| Crystal | System | Method | Remark | Standard Gibbs energy change at 25 °C [kJ/mol] |
|---|---|---|---|---|
| aqueous conversion of [MoO2(H3SiO4)2(OH)]⁻ (trigonal bipyramidal, singlet, ligand bound by 2 O, protonated at O ×6) to [MoO2(H2SiO4)(H3SiO4)(H2O)]⁻ (octahedral, singlet, ligand bound by 3 O, protonated at O ×5) | balanced by liquid water; ligand, in any protonation state: silicate | r2SCAN-D4/SMD//B3LYP-D4 with no outer waters | not checked against measurements | -1.2 |